First-principles data

r2SCAN+D3(BJ)-ATM run on ZnGa₂SeSTe₂ (P1) (remark: doubtful: it includes the strain energy of another functional's geometry) finished: ΔE_mix vs. P1 ZnGa₂S₂Te₂ and P1 ZnGa₂Se₂Te₂ = 1.142 meV per atom